DFT results

r2SCAN meta-GGA predicts that one additional Ir atom in an sp²-bonded amorphous BN network (charge state 0, averaged over cells) (remark: the glass is a bond-switching model) has a Q_Bader(Ir) at the saddle point of the migration path of 0.09 e, a saddle-point net spin moment for migration of 1 μ_B, a nearest-neighbor distance of Ir at the transition state of migration of 2.05 Å and a host strain energy at the saddle point of the hop of -0.93 eV.

r2SCAN on r2SCAN+rVV10 geometries gives a surface Ir atom (bonded to 9 Ir, and to 2 C of the adsorbate; 1.0 Å below the adsorbate-free surface's top heavy atom) beside intact adsorbed CpH on Ir(111)-(2×2) with 0.25 ML of O in fcc sites (coverage 0.98 × 10¹⁴ cm⁻²) (remark: a bond of the surface opens) an atoms-in-molecules (AIM) charge on Ir in the ground state of 0.06 e and an Ir Bader charge (core-hole state, incl. hole charge) of -0.10 e.

r2SCAN meta-GGA predicts that an interstitial Ir in p-OSG (SiCOH), CH3/Si = 2/3 (charge state 0, averaged over cells) (remark: the glass is a bond-switching model) has a Bader charge of Ir at the start of migration of -0.26 e, a total spin moment at the initial state (IS) of the hop of 1 μ_B, a minimum Ir–neighbour separation at the beginning of the migration path of 1.69 Å and a network deformation energy of the glass in the initial configuration of the diffusion hop of 7.15 eV.